palladium tetrafluoride [No. 43], reaction: release_F2
functional: the RPA on a reaction (on r2SCAN's orbitals)
energy to give off F2 by the RPA: 1.50 eV per molecule